DFT results

HSEsol+SOC gives the (110) face of In₂BiO₅ [#15] (10.0 Å film) (remark: doubtful: the cells may differ in a second way, such as a distortion that only some of them made, so their differences needn't come from the stated change) a calculated E_gap of 2.19 eV.

PBEsol+DMFT gives Rh_W in tetragonal tungsten trioxide [#130] (12.5% Rh) a largest lasting magnetic moment of any d shell in the paramagnetic regime of 1.315 Bohr magnetons and a maximum equal-time d-shell moment of 1.902 Bohr magnetons.

HSE12s gives the (101̄0) face of Ti₂Pt₃Cu₃ [#155] (4.0 Å film) (remark: doubtful: it includes the strain energy of another functional's geometry) a γ_surf of 1.72 J/m^2.

PET-OMat-S (machine-learned potential) predicts that Te_Al in chalcopyrite copper aluminum disulfide (1 in 8) has a ΔE_sub of 4.34 eV.

r2SCAN meta-GGA gives the (112̄0) face of CrRh₃ [#187] (4.0 Å film) a γ_surf of 2.68 J/m^2.

HLE17 gives Yb₃Pt₄ [#148] a mean density of states in a window of roughly ±0.4 eV centred on E_F of 0.377 states/eV per atom.

HSE06 hybrid DFT predicts that the (100) face of BaInP [#62] (11.4 Å film) has a calculated E_gap of 0.00 eV.

GGA-PBEsol predicts that the (100) face of ordered PbSe₀.₅Te₀.₅ [#141] (9.4 Å film) has a γ_surf of 0.23 J/m^2.

SCAN predicts that the (101) face of rutile tin dioxide [#136] (5.3 Å film) has an ionization energy of 7.58 eV. As measured, SnO2 (P42/mnm) has an ionisation energy of 8.6 eV.

HISS predicts that the (101) surface of Ga2SnBi2 [I4/mmm] (11.2 Å film) (remark: doubtful: it includes the strain energy of another functional's geometry) has a γ_surf of 0.33 J/m^2.

mBEEF gives V_Se⁰ (site 5 of 5) in TaPt₂SSe₅ [#156] (36-atom cell) a mean density of states in a window of roughly ±0.4 eV centred on E_F of 0.289 states/eV per atom.

r2SCAN+D3(BJ) predicts that ordered Mg₀.₅Zn₀.₁₂₅Cd₀.₃₇₅Te [#5] has a harmonic average of the effective mass of holes over crystal directions of 0.348 mₑ.